ordered Ba0.5Ca0.5ZrO3 [P4/mmm, tetragonal] by DFT-PBEsol -> energy relative to the Amm2 phase 21.79 meV per atom
Zr2LaNaO6 [Imm2, orthorhombic] by DFT-PBEsol -> energy relative to the Amm2 phase -22.08 meV per atom
ordered SrZr0.5Hf0.5O3 [I4/m, tetragonal] by DFT-r2SCAN (remark: doubtful: it includes the strain energy of another functional's geometry) -> energy relative to the Amm2 phase -33.82 meV per atom
ordered PbZr0.5Ti0.5O3 [R3m, rhombohedral] by MACE-MPA-0 (machine-learned potential) -> energy relative to the Amm2 phase 0.75 meV per atom
barium titanium sulfide (BaTiS3) [P4mm, tetragonal] by DFT-PBE -> energy relative to the Amm2 phase 2.57 meV per atom
cubic barium titanate by rigid-ion Morse (force field) -> energy relative to the Amm2 phase 0.00 meV per atom
ordered Ba0.5Sr0.5ZrO3 [Amm2, orthorhombic], started as Cm by revPBE -> energy relative to the Amm2 phase 0.00 meV per atom
rhombohedral double perovskite TaBiBa2O6 by DFT-PBEsol -> energy relative to the Amm2 phase -124.1 meV per atom
ordered SrZr0.5Ti0.5O3 [Amm2, orthorhombic], started as Cm by DFT-r2SCAN -> energy relative to the Amm2 phase 0.00 meV per atom
cubic strontium titanate by MACE-MPA-0 (machine-learned potential) -> energy relative to the Amm2 phase 1.66 meV per atom
cubic PbZrO3 [Pm-3m] by DFT-PBEsol -> energy relative to the Amm2 phase 46.00 meV per atom
CuPt [Pm-3m, cubic] by DFT-r2SCAN (remark: doubtful: it includes the strain energy of another functional's geometry) -> energy relative to the Amm2 phase -149.0 meV per atom
TiSnBa2O6 [Fm-3m, cubic] by PBEsol+U -> energy relative to the Amm2 phase -16.42 meV per atom
Hf2LaKO6 [Fm-3m, cubic] by DFT-r2SCAN (remark: doubtful: it includes the strain energy of another functional's geometry) -> energy relative to the Amm2 phase 92.73 meV per atom
Sn2YKO6 [Fm-3m, cubic] by DFT-r2SCAN -> energy relative to the Amm2 phase 162.7 meV per atom
FeCo [R-3m, rhombohedral] by MACE-MPA-0 (machine-learned potential) -> energy relative to the Amm2 phase 59.25 meV per atom
Hg2SSe [R-3m] by MACE-MPA-0 (machine-learned potential) (remark: doubtful: it includes the strain energy of another functional's geometry) -> energy relative to the Amm2 phase -63.60 meV per atom
Zr2SrPbO6 [Cm, monoclinic] by DFT-PBEsol (remark: doubtful: it includes the strain energy of another functional's geometry) -> energy relative to the Amm2 phase -3.12 meV per atom
RuMo [R-3m, rhombohedral] by DFT-r2SCAN (remark: doubtful: it includes the strain energy of another functional's geometry) -> energy relative to the Amm2 phase -34.24 meV per atom
Sr2HfTiO6 [Amm2], started as Cm by PBEsol+U (remark: doubtful: it includes the strain energy of another functional's geometry) -> energy relative to the Amm2 phase -0.03 meV per atom
ordered PbS0.5Se0.5 [R-3m, rhombohedral] by DFT (LDA) (remark: doubtful: it includes the strain energy of another functional's geometry) -> energy relative to the Amm2 phase -48.61 meV per atom
ordered Si0.5Sn0.5 [P6_3mc, hexagonal] by DFT-PBEsol (remark: doubtful: it includes the strain energy of another functional's geometry) -> energy relative to the Amm2 phase -115.1 meV per atom
Ga3Au [Fm-3m, cubic] by r2SCAN+SOC (remark: doubtful: it includes the strain energy of another functional's geometry) -> energy relative to the Amm2 phase 85.98 meV per atom
Zr2PbBaO6 [Cmmm, orthorhombic] by DFT-PBEsol (remark: doubtful: it includes the strain energy of another functional's geometry) -> energy relative to the Amm2 phase 7.97 meV per atom